DFT results

PBEsol predicts that LiNbS3 (space group R-3, #148) has a density of 3.446 g/cc, a mean NN distance of 2.368 angstrom, a unit-cell edge length a of 6.144 angstrom, a c lattice constant of 17.34 angstrom and an avg. NN distance at the S site (4 neighbors) of 2.499 angstrom.

LDA gives V2Al (space group Fmmm, #69) a N(E) within ~0.2 eV of E_F of 0.884 states/eV per atom and a ⟨v_F⟩ of 2.954 10⁵ m/s.